First-principles data

elementary step MoOBr₂* + * → MoOBr* + Br* on Mo₅Si₃(110) with Si termination by RPBE//rev-vdW-DF2 (remark: this method puts whole depositions too far uphill) -> reaction energy (each species adsorbed separately) -0.16 eV
amorphous SiOCN with 11 at.% H (Si₄₀O₄₀N₁₈C₁₀H₁₄ model), reaction Si-C + CH3OH → Si-OCH3 + H-C of one molecule with one Si-C bond, at one 1.98 Å bond picked for a low transition state and for a low product, with the attacked Si bonded to 2 O, 1 N and 1 C, and the leaving C to 2 H and 2 Si at angles of 97°, 109° and 140° to the bond by rev-vdW-DF2 on r2SCAN+rVV10 geometries (remark: the same calculation in r2SCAN+rVV10 missed its lab check on reaction energies; the glass is a bond-switching model) -> reaction energy (from the free gas and the empty glass, negative if favourable) -2.64 eV
reaction Ir(Cp)* → Ir* + (Cp)* on Ir(111) precovered with 3.9 N per nm², 1.03 nm² cell by optB88-vdW//rev-vdW-DF2 (remark: this method puts whole depositions too far uphill) -> reaction energy (each species adsorbed separately) 1.21 eV
reaction Hhfac* → hfac* + H* on Al/Cu-terminated θ-CuAl2(101), Hhfac: hexafluoroacetylacetone (enol), hfac: hexafluoroacetylacetonate by optB88-vdW//rev-vdW-DF2 (remark: not checked against measurements; the surface itself rearranges) -> reaction energy (each species adsorbed separately) -0.68 eV
clean Si(001)-2×1 with +3.0% in-plane biaxial strain, reaction C (second layer) + Si (top layer) → C (top layer) + Si (second layer) (direct exchange between the top two layers; the two bonded atoms swap places directly, with no adatom or vacancy to help), 2.51 nm² cell by r2SCAN+rVV10 (remark: not checked against measurements; a bare dimer is flat rather than buckled in some state; on this stretched face a flat dimer may be lower; the reference surface relaxed to a lower form; the surface rearranged as it relaxed) -> reaction energy -0.61 eV
the reaction Ti(CH3)* → Ti(CH2)* + H* on Si/Ti-terminated C54-TiSi2(131) (axes a < b < c) by RPBE//rev-vdW-DF2 (remark: this method puts whole depositions too far uphill) -> reaction energy (each species adsorbed separately) 0.74 eV
H-elimination step cyclo[CCHCHCHCH]* → cyclo[CCCHCHCH]* + H* on a HfN(100) slab with Hf/N termination by RPBE//rev-vdW-DF2 (remark: not checked against measurements) -> reaction energy (each species adsorbed separately) 0.54 eV
amorphous SiO₂ with a surface OH density of 4.1 nm⁻², reaction O-H* + O-InEt2* → (O)2InEt* + C2H6 (later ligand exchange; following O-H* + InEt3 → O-InEt2* + C2H6; the grafted In is bonded to one O and one OH of the surface), 1.45 nm² cell by RPBE//r2SCAN+rVV10 (remark: not checked against measurements; one patch of a glass that a learned potential made) -> reaction energy (to the separated products) -0.38 eV, reaction energy (to the separated products, at the best site found) -0.50 eV, reaction energy (to the adsorbed products, before desorption) -0.28 eV, desorption energy of the gaseous product -0.10 eV
reaction Ru(cymene)(chd)* → Ru(chd)* + cymene* on Ru(10-11), chd: 1,3-cyclohexadiene, cymene: p-cymene by optB88-vdW//rev-vdW-DF2 (remark: this method puts whole depositions too far uphill; an adsorbate's ring lies on the surface, and has nearly left its metal) -> reaction energy (each species adsorbed separately) -3.39 eV
hydroxylated bixbyite In2O3(111), with 3.4 bridging OH per nm², reaction O-H* + O-In(OH)2* → (O)2In(OH)* + H2O (condensation; following O-H* + InMe3 → O-InMe2* + CH4 and then O-InMe2* + H2O → O-InMe(OH)* + CH4 and then O-InMe(OH)* + H2O → O-In(OH)2* + CH4; the grafted In is bonded to one O and one OH of the surface), 1.78 nm² cell by rev-vdW-DF2//r2SCAN+rVV10 (remark: not checked against measurements) -> reaction energy (to the separated products, at the best site found) 1.22 eV
loss of one I atom from adsorbed SiFI₃ to the Co/Si-terminated CoSi₂(110) surface, leaving SiFI₂* and I* by r2SCAN+rVV10//rev-vdW-DF2 (remark: not checked against measurements) -> reaction energy (each species adsorbed separately) -1.71 eV
β-ZrF₄ (100) facet, ligand transfer F* + HCOOH → HCOO* + HF, which hands HCOO to a top Zr atom (originally bonded to 6 F), 1.54 nm² cell by RPBE//r2SCAN+rVV10 (remark: not checked against measurements; the product has a lower form) -> reaction energy (from the separated reactants to the separated products) 0.72 eV, desorption energy of the gaseous product 0.10 eV
otherwise clean InSb(110) surface, reaction C2H5* → H* + C2H4(g) (β-hydride elimination; the group's β H atom goes to a surface Sb atom that is three or more bonds from its site) at two bonded surface atoms (In-C2H5 and bare Sb), 1.80 nm² cell by HSE06-D3(BJ)//r2SCAN+rVV10 (remark: not checked against measurements; its electronic state is in doubt; the initial surface has a lower form) -> reaction energy (to the separated products) 1.55 eV, reaction energy (to the separated products, at the best site found) 1.19 eV, reaction energy (to the adsorbed products, before desorption) 1.31 eV
the reaction COOH* → CO2* + H* on Rh(211) precovered with 5.6 CO per nm², 1.07 nm² cell by RPBE//rev-vdW-DF2 (remark: not checked against measurements) -> reaction energy (each species adsorbed separately) -0.29 eV
reaction Al(CH3CH(CH2)CH3)(Me-amd)* → Al(Me-amd)* + CH3CH(CH2)CH3* on Al-terminated Ni2Al3(10-11), Me-amd: N,N'-dimethylacetamidinate by RPBE//rev-vdW-DF2 (remark: this method puts whole depositions too far uphill) -> reaction energy (each species adsorbed separately) 0.42 eV
amorphous SiO₂ with one OH group per six Si atoms (Si₃₆O₇₅H₆ model), reaction Si-OH + HBr → Si-Br + H2O of one molecule with one Si-OH bond, at one 1.61 Å bond picked as typical, with the attacked Si bonded to 4 O, and the leaving O to 1 H and 1 Si at an angle of 125° to the bond by r2SCAN+rVV10 (remark: this method missed its lab check on reaction energies; the glass is a bond-switching model) -> reaction energy (from the free gas and the empty glass, with the by-product removed to the gas, negative if favourable) 0.48 eV
elementary step CH₂NH₂* + * → CH₂NH* + H* on Pt(111) by r2SCAN+rVV10//rev-vdW-DF2 (remark: not checked against measurements) -> reaction energy (each species adsorbed separately) 0.26 eV
SiI₃-elimination step cyclo[CH(SiI₃)CHCHCHCH]* → (Cp)* + SiI₃* on a Ni/Si-terminated NiSi(010) slab (cell axes ordered b < a < c) by RPBE//rev-vdW-DF2 (remark: not checked against measurements; an adsorbate has partly split) -> reaction energy (each species adsorbed separately) -0.59 eV
Ge(111) capped by a monolayer of Br, one on each topmost Ge, etch step (*Ge)3GeBr + Cl2(g) → (*Ge)2GeBrCl + *GeCl (Cl2 breaking the Ge-Ge back bond), 1.25 nm² cell by r2SCAN+rVV10 (remark: not checked against measurements; other bonds change too) -> reaction energy (from the separated reactants to the product) -0.14 eV
Si(111) capped by a monolayer of Cl, one on each topmost Si, etch step Br2(g) → 2 Br (near the surface, with no covalent bond to it), with none of the surface's bonds parted (the first reaction of Br2 near the Si-Si back bond of (*Si)3SiCl), 1.15 nm² cell by r2SCAN+rVV10 (remark: not checked against measurements; the path was followed in a higher electronic state) -> reaction energy (from the separated reactants to the product) 1.91 eV
elementary step Cu(CH₃C(CH₂)CH₃)* -> Cu* + CH₃C(CH₂)CH₃* over Al/Cu-terminated η2-CuAl(001), axis setting b < c < a by RPBE//rev-vdW-DF2 (remark: this method puts whole depositions too far uphill) -> reaction energy (each species adsorbed separately) 0.14 eV
loss of one H atom from adsorbed Si₃H₈ to the Si/Ti-terminated Ti₅Si₃(0001) surface, leaving SiH₃SiHSiH₃* and H* by r2SCAN+rVV10//rev-vdW-DF2 (remark: not checked against measurements; run without spin, with rev-vdW-DF2's change with spin added; the program warned about an electronic state) -> reaction energy (each species adsorbed separately) -1.80 eV
reaction Sc(CH3NC(CH3)NCH2)Cp2* → ScCp2* + CH3NC(CH3)NCH2* on Sc/Si-terminated ScSi(010) (axes c < a < b) by r2SCAN+rVV10//rev-vdW-DF2 (remark: this method puts whole depositions too far uphill; an adsorbate's ring lies on the surface, and has nearly left its metal) -> reaction energy (each species adsorbed separately) 0.18 eV
the reaction W(CO)4* → W(CO)3* + CO* on W(110) by r2SCAN+rVV10//rev-vdW-DF2 (remark: this method puts whole depositions too far uphill; a ligand is bound by another atom than usual) -> reaction energy (each species adsorbed separately) -0.25 eV
amorphous-phase La₂Hf₂O₇, reaction La-O + HCl → La-Cl + H-O of one molecule with one La-O bond, lowest found in a search over such bonds by r2SCAN on r2SCAN+rVV10 geometries (remark: the same calculation in r2SCAN+rVV10 missed its lab check on reaction energies; a learned potential made the glass; the search is unsure in glasses with a metal; the attacked bond doesn't fully break; the energy may include a settling of the glass) -> reaction energy (from the free gas and the empty glass, negative if favourable) -1.99 eV
chlorine-terminated m-HfO₂(1̄11) with a Cl surface density of 9.2 nm⁻², ligand transfer Cl* + Zn(CH3)2 → CH3* + ZnCl(CH3), which hands CH3 to a top Hf atom (originally bonded to 4 O and 3 Cl), 1.31 nm² cell by HSE06-D3(BJ)//r2SCAN+rVV10 (remark: not checked against measurements; a far lower form of the product probably exists; includes the strain of a crowded layer) -> reaction energy (from the separated reactants to the adsorbed products, before desorption) 0.38 eV
pristine anatase TiO₂(001), etch step HCl(g) → Cl (on 1 Ti) + H (on 1 O), with the surface's Ti-O parted (HCl splitting its H-Cl bond, starting over Ti and O), 1.28 nm² cell by r2SCAN+rVV10 (remark: not checked against measurements; the surface is metastable, as it has a lower form) -> reaction energy (from the separated reactants to the product) -2.24 eV
the reaction HCHO* → HCO* + H* on Mo(110) precovered with 4.5 N(CH3)2 per nm², 1.12 nm² cell by rev-vdW-DF2 (remark: not checked against measurements; the layer rearranges into a higher form than its reference, and a lower one may exist) -> reaction energy (each species adsorbed separately) -0.53 eV
the reaction SiCl2F2* → SiCl2F* + F* on Si-terminated HfSi(210) (axes b < c < a) by RPBE//rev-vdW-DF2 (remark: not checked against measurements) -> reaction energy (each species adsorbed separately) -1.41 eV
amorphous-phase Ta₃N₅, reaction Ta-N + HBr → Ta-Br + H-N of one molecule with one Ta-N bond, at one 2 Å bond picked for a low transition state, with the attacked Ta bonded to 5 N, and the leaving N to 3 Ta at angles of 113° and 137° to the bond by r2SCAN+rVV10 (remark: this method missed its lab check on reaction energies; a learned potential made the glass; other bonds change too; the search is unsure in glasses with a metal; the molecule splits at another bond first; the attacked bond doesn't fully break) -> reaction energy (from the free gas and the empty glass, negative if favourable) 0.35 eV
NH₂/H-terminated AlN(101̄0) (one NH₂ per surface Al, one H per surface N), reaction N-H* + N-Al(NH2)2* → (N)2Al(NH2)* + NH3 (condensation; following N-H* + AlMe3 → N-AlMe2* + CH4 and then N-AlMe2* + NH3 → N-AlMe(NH2)* + CH4 and then N-AlMe(NH2)* + NH3 → N-Al(NH2)2* + CH4; the grafted Al is bonded to one N and one NH2 of the surface), 0.93 nm² cell by rev-vdW-DF2//r2SCAN+rVV10 (remark: not checked against measurements; may be largely strain) -> reaction energy (to the separated products) 2.47 eV, reaction energy (to the adsorbed products, before desorption) 0.29 eV, desorption energy of the gaseous product 2.18 eV
porous organosilicate glass (SiCOH) with two methyl groups to three Si (modelled as Si27C18O45H54), reaction Si-CH3 + H2S → Si-SH + CH4 of one molecule with one Si-CH3 bond, mean over 3 typical bonds by r2SCAN on r2SCAN+rVV10 geometries (remark: the same calculation in r2SCAN+rVV10 missed its lab check on reaction energies; the glass is a bond-switching model) -> reaction energy (from the free gas and the empty glass, with the by-product removed to the gas, negative if favourable) -0.61 eV